First-principles data

Crystal  System  Functional  Remark  Result
a free-standing (111) film of 3 cation layers cut from monoclinic (P21/c) Hf0.5Zr0.5O2  Hf and Zr in alternate planes, bare  LDA on r²SCAN+rVV10 geometries  not checked against measurements  specific surface energy (mean of both faces) 1.56 J/m^2; ΔE$_{tot}$ w.r.t. the bulk P21/c phase 796.0 meV per cation; unsigned vacuum potential jump ΔV$_{vac}$ between opposite faces 0.00 eV
freestanding (101)-oriented ZrO$_{2}$ thin film 8 cation layers thick, cut from the ferroelectric orthorhombic Pca2_1 phase  polar axis c, with 1 × (NH2⁻ added on the positive face and H⁺ added on the negative face) per 37 Å² cell  HSE06 on r²SCAN+rVV10 geometries  not checked against measurements  specific surface energy (mean of both faces, relative to the crystal and free NH3 at 0 K) 1.30 J/m^2; formation energy relative to monoclinic P21/c bulk and gas-phase NH$_{3}$ at 0 K 439.4 meV per cation; bulk energy of the parent phase with respect to monoclinic P21/c bulk 62.7 meV per cation; reaction energy relative to the bare film per pair of charges added to the surfaces, with uptake of NH$_{3}$ (negative if favorable) -2.202 eV
freestanding ($\bar{1}$11)-oriented monoclinic HfO$_{2}$ (P21/c) thin film with a thickness of 8 cation layers  bare  r²SCAN on r²SCAN+rVV10 geometries  not checked against measurements  specific surface energy (mean of both faces) 1.26 J/m^2; ΔE$_{tot}$ w.r.t. the bulk P21/c phase 214.2 meV per cation; unsigned vacuum potential jump ΔV$_{vac}$ between opposite faces 0.00 eV